Calculated properties

ωB97M-V//ωB97X-D3(BJ) run on the gas-phase dissociative ionization e⁻ + Al(CH2tBu)Cl2 → Al(CH2tBu)Cl⁺ + Cl + 2 e⁻ (remark: not checked against measurements) finished: thermochemical threshold energy at 0 K = 11.44 eV